Li2Be2CS [P4mm]
functional: LDA
calculated smallest direct gap: 1.991 eV

Sb5Al3P4As4 [P1]
functional: GGA-PBEsol
formation energy: -0.06 eV/atom

HfSnO4 [P-3m1]
functional: LDA
calculated smallest direct gap: 2.270 eV

ZnGa2Se4, sheet, on the lattice of ZnGa2S4
functional: HSE
calculated band gap: 1.80 eV

rhombohedral MoAsF [R3m, no. 160], uniaxial strain ∥ [1-100]: +0.75%
functional: GW (G₀W₀@PBE)
calculated band gap: 1.52 eV

rhombohedral CuInO2 [R3m, no. 160], uniaxial strain ∥ [11-20]: -1.5%
functional: GGA-PBE
density of states within about 0.2 eV of the Fermi level: 0.369 states/eV per atom
mean Fermi velocity: 1.660 10⁵ m/s
energy relative to the unstrained cell: -0.145 meV/atom
uniaxial stress, positive in tension: -0.291 GPa

rhombohedral SrSi2 [R-3m, no. 166], at the lattice parameters of CaSi2
functional: GGA-PBEsol
lowest optical phonon at the zone centre (negative if imaginary): 155.5 cm⁻¹

tetragonal BaSrSi4 [I-4m2, no. 119], under biaxial strain of +1.5% in the (001) plane, other dimensions fixed
functional: GGA-PBEsol
mean distance to the nearest neighbour: 2.646 Å
shortest distance from Si to its first shell of neighbours: 2.317 Å
longest distance from Si to its first shell of neighbours: 2.549 Å

trigonal ScInYN3 [P-3m1, no. 164], (0001)-plane biaxial strain: +1.5%
functional: RPBE
calculated smallest direct gap: 1.111 eV

ZrWN [Cm]
functional: rev-vdW-DF2
calculated band gap: 0.00 eV

monoclinic RbMg4ScAs4 [P2/m, no. 10], (001)-plane biaxial strain: +3%
functional: HSE03
calculated band gap: 0.94 eV

rhombohedral CaZn2O3 [R3, no. 146], external pressure of 5 GPa
functional: GGA-PBEsol
calculated band gap: 1.49 eV

orthorhombic Mg5S3SeTe [Imm2, no. 44]
functional: SCAN
electron effective mass: 0.27 m_e

Fe5Co6Pt2Cu [P4mm]
functional: r²SCAN
magnetic moment: 1.87 μB/atom

trigonal W2SSe3 [P3m1, no. 156]
functional: LDA
volume: 19.1 Å³/atom

monoclinic CuGaW2O8 [P2, no. 3], (010)-plane biaxial strain: +1.5%
functional: GGA-PBE
lattice constant a: 4.738 Å
lattice constant b: 5.645 Å
lattice constant c: 5.067 Å
density: 7.707 g/cm³
mean distance to the nearest neighbour: 1.910 Å
shortest distance from Ga to its first shell of neighbours: 2.002 Å

monoclinic ZrTa3Si4 [Pm, no. 6]
functional: r²SCAN
volume: 15.7 Å³/atom

monoclinic InGa2N3 [Cm, no. 8], uniaxial strain ∥ [010]: -2%
functional: GGA-PBEsol
longest distance from In to its first shell of neighbours: 2.157 Å
mean transverse strain: 0.527 %

monoclinic Ga3AlO6 [Cm, no. 8]
functional: GGA-PBEsol
volume: 10.2 Å³/atom

ε-FeSi, (111)-plane biaxial strain: +1%
functional: r²SCAN+rVV10
volume: 10.8 Å³/atom

Na2VOsO6 [R-3]
functional: GGA-PBEsol
volume: 10.6 Å³/atom

CsBr [F-43m]
functional: GGA-PBEsol
volume: 64.6 Å³/atom

orthorhombic W2Se3Te [Imm2, no. 44]
functional: PET-MAD-S 1.6+D3(BJ) (machine-learned potential)
bulk modulus: 42 GPa

InGaS2, sheet
functional: optB86b-vdW
remark: doubtful
ionization potential: 6.71 eV